Simulation summary

formula  system  theory  mean bond length from Cu to the ligand's N [Å]  mean bond length from Cu to water [Å]  number of hydrogen bonds donated to the outer waters  number of hydrogen bonds accepted from the outer waters
[Cu(NO2)(H2O)3] dissolved in water  roughly tetrahedral, singlet, ligand bound by 1 N; ligand, in any protonation state: nitrite  B3LYP-D4/C-PCM with 12 explicit outer waters  1.941  2.228  5  5
[Cu(NCS)(H2O)5]⁺ dissolved in water  octahedral, doublet, ligand bound by 1 N; ligand, in any protonation state: thiocyanate  B3LYP-D4/C-PCM with 12 explicit outer waters  1.941  2.209  10  7